Calculated properties

DFT-PBEsol predicts that tetragonal CrNi4 (I4/m, #87) (compare: elements) has a volume in PBEsol of 10.41 Å³ per atom, a formation energy in PBEsol of -0.029 eV per atom and a largest moment on an atom in PBEsol of 0.00 μB.